DFT results

Within rev-vdW-DF2, the surface reaction Mo(C₆H₆)(CO)₃_ads → Mo(C₆H₆)(CO)₂_ads + CO_ads on Mo(110) with an O precoverage of 11.4 × 10¹⁴ atoms/cm² (lateral cell area: 1.75 nm²) (remark: this method missed its lab check on clean surfaces' barriers; the layer has a lower arrangement that the search missed; the layer rearranges into a higher form than its reference, and a lower one may exist) is found to have an E_TS relative to the gas-phase reactant of -1.60 eV.
the formation of OH* and H* from H₂O* on the Ru(0001) slab with EtCp preadsorbed at a surface density of 1.9 nm⁻² (lateral cell area: 1.59 nm²) was studied in RPBE//rev-vdW-DF2 (remark: any barrier to entering the layer is left out), where its E_TS relative to the gas-phase reactant equals 0.88 eV.
WO₂Cl₂* dissociation to WOCl₂* + O* at the (110) surface of tungsten was studied in rev-vdW-DF2 (remark: this method missed its lab check; the saddle has no imaginary mode on a rigid slab; it probably has a faster way to split; further bonds break past the saddle), where its E_TS relative to the gas-phase reactant equals -3.81 eV.
the reaction SiCl3CH3* → SiCl2CH3* + Cl* on Co/Si-terminated CoSi(100) was studied in RPBE//rev-vdW-DF2 (remark: DFT didn't follow the whole path), where its E_TS relative to the gas-phase reactant equals 0.78 eV.